First-principles data

Compound; Symmetry; System; Method; Result
Ba2CaRuSb3 (barium calcium ruthenium antimonide); P1, triclinic; -; DFT (r2SCAN); E_f -0.96 eV atom⁻¹
BiIr2O7; Pmm2; -; r2SCAN+rVV10; E_f -0.68 eV atom⁻¹
CoIrBe2 intermetallic; Fm-3m, cubic; treated as non-magnetic; DFT (r2SCAN); volume 9.7 A^3/atom
YBiCoS5 (yttrium bismuth cobalt sulfide); P-1, triclinic; -; r2SCAN+rVV10; "crystal density 5.33 g/cc; energy relative to the most stable decomposition products 71 meV atom⁻¹; cohesive energy (E_coh) 4.43 eV atom⁻¹; DOS(EF) 0.07 per eV per atom"